DFT results

At the r²SCAN level, SrZnIn4 (Cmcm, #63) shows a plasma frequency of 4.97 eV, a rms Fermi velocity of 8.18 ×10⁵ m/s, a resistivity times mean free path of 17.5 ×10⁻¹⁶ Ω m², a lowest plasma frequency of 4.49 eV, a highest plasma frequency of 5.42 eV and a resistivity times mean free path along best axis of 15.5 ×10⁻¹⁶ Ω m². At the r²SCAN level, Au3GaSi (Cmcm, #63) shows a plasma frequency of 4.08 eV, a rms Fermi velocity of 6.44 ×10⁵ m/s, a resistivity times mean free path of 21.2 ×10⁻¹⁶ Ω m², a lowest plasma frequency of 3.11 eV, a highest plasma frequency of 5.31 eV and a resistivity times mean free path along best axis of 14.4 ×10⁻¹⁶ Ω m². According to r²SCAN, HfTiCSe (R3m, #160) has a plasma frequency of 1.97 eV, a rms Fermi velocity of 3.93 ×10⁵ m/s, a resistivity times mean free path of 51.8 ×10⁻¹⁶ Ω m², a lowest plasma frequency of 1.54 eV, a highest plasma frequency of 2.15 eV and a resistivity times mean free path along best axis of 45.1 ×10⁻¹⁶ Ω m². At the r2SCAN+U level, CsEuFeO3 (Cmcm) shows a plasma frequency of 0.96 eV, a rms Fermi velocity of 1.20 ×10⁵ m/s, a resistivity times mean free path of 80.9 ×10⁻¹⁶ Ω m², a lowest plasma frequency of 0.06 eV, a highest plasma frequency of 1.30 eV and a resistivity times mean free path along best axis of 51.4 ×10⁻¹⁶ Ω m². According to r²SCAN, Cs2Rb3F6 (C2/m) has a plasma frequency of 0.54 eV, a rms Fermi velocity of 0.51 ×10⁵ m/s, a resistivity times mean free path of 99.7 ×10⁻¹⁶ Ω m², a lowest plasma frequency of 0.18 eV, a highest plasma frequency of 0.65 eV and a resistivity times mean free path along best axis of 70.3 ×10⁻¹⁶ Ω m². According to r²SCAN, Pt5Zn6 (Immm, #71) has a plasma frequency of 5.47 eV, a rms Fermi velocity of 8.98 ×10⁵ m/s, a resistivity times mean free path of 15.8 ×10⁻¹⁶ Ω m², a lowest plasma frequency of 4.19 eV, a highest plasma frequency of 6.35 eV and a resistivity times mean free path along best axis of 11.7 ×10⁻¹⁶ Ω m². At the r²SCAN level, AgIn2 (I41/amd, #141) shows a plasma frequency of 7.09 eV, a rms Fermi velocity of 10.7 ×10⁵ m/s, a resistivity times mean free path of 11.3 ×10⁻¹⁶ Ω m², a lowest plasma frequency of 6.02 eV, a highest plasma frequency of 7.57 eV and a resistivity times mean free path along best axis of 9.98 ×10⁻¹⁶ Ω m². At the r²SCAN level, Mn3Rh (Immm, #71) shows a plasma frequency of 3.77 eV, a rms Fermi velocity of 3.73 ×10⁵ m/s, a resistivity times mean free path of 14.4 ×10⁻¹⁶ Ω m², a lowest plasma frequency of 2.81 eV, a highest plasma frequency of 5.02 eV and a resistivity times mean free path along best axis of 7.34 ×10⁻¹⁶ Ω m². At the r²SCAN level, Mg2Ag7ZnSb2 (Cmmm, #65) shows a plasma frequency of 4.69 eV, a rms Fermi velocity of 7.27 ×10⁵ m/s, a resistivity times mean free path of 17.6 ×10⁻¹⁶ Ω m², a lowest plasma frequency of 4.46 eV, a highest plasma frequency of 4.94 eV and a resistivity times mean free path along best axis of 15.4 ×10⁻¹⁶ Ω m². At the r2SCAN+U level, Pu3Cl3F5 (P-62m, #189) shows a plasma frequency of 0.71 eV, a rms Fermi velocity of 0.69 ×10⁵ m/s, a resistivity times mean free path of 73.2 ×10⁻¹⁶ Ω m², a lowest plasma frequency of 0.15 eV, a highest plasma frequency of 1.21 eV and a resistivity times mean free path along best axis of 25.7 ×10⁻¹⁶ Ω m². At the r²SCAN level, La3Pd2Al7 (R-3m) shows a plasma frequency of 3.87 eV, a rms Fermi velocity of 5.20 ×10⁵ m/s, a resistivity times mean free path of 17.8 ×10⁻¹⁶ Ω m², a lowest plasma frequency of 3.50 eV, a highest plasma frequency of 4.05 eV and a resistivity times mean free path along best axis of 15.9 ×10⁻¹⁶ Ω m². According to r²SCAN, YNi4Cu (P-6m2) has a plasma frequency of 3.73 eV, a rms Fermi velocity of 2.95 ×10⁵ m/s, a resistivity times mean free path of 12.5 ×10⁻¹⁶ Ω m², a lowest plasma frequency of 3.57 eV, a highest plasma frequency of 4.02 eV and a resistivity times mean free path along best axis of 10.3 ×10⁻¹⁶ Ω m². According to r²SCAN, Ti3NiPd3As4 (Pm, #6) has a plasma frequency of 0.96 eV, a rms Fermi velocity of 1.83 ×10⁵ m/s, a resistivity times mean free path of 106 ×10⁻¹⁶ Ω m², a lowest plasma frequency of 0.70 eV, a highest plasma frequency of 1.12 eV and a resistivity times mean free path along best axis of 84.1 ×10⁻¹⁶ Ω m². At the r²SCAN level, Mg8IrPd2 (Immm) shows a plasma frequency of 5.15 eV, a rms Fermi velocity of 7.07 ×10⁵ m/s, a resistivity times mean free path of 13.7 ×10⁻¹⁶ Ω m², a lowest plasma frequency of 4.08 eV, a highest plasma frequency of 5.66 eV and a resistivity times mean free path along best axis of 11.4 ×10⁻¹⁶ Ω m². At the r²SCAN level, NiRh3Al4 (P4/mmm, #123) shows a plasma frequency of 4.84 eV, a rms Fermi velocity of 5.58 ×10⁵ m/s, a resistivity times mean free path of 14.6 ×10⁻¹⁶ Ω m², a lowest plasma frequency of 4.11 eV, a highest plasma frequency of 5.17 eV and a resistivity times mean free path along best axis of 13.4 ×10⁻¹⁶ Ω m². At the r²SCAN level, PtAu14Zn (Amm2, #38) shows a plasma frequency of 5.57 eV, a rms Fermi velocity of 9.16 ×10⁵ m/s, a resistivity times mean free path of 16.1 ×10⁻¹⁶ Ω m², a lowest plasma frequency of 5.41 eV, a highest plasma frequency of 5.85 eV and a resistivity times mean free path along best axis of 14.8 ×10⁻¹⁶ Ω m².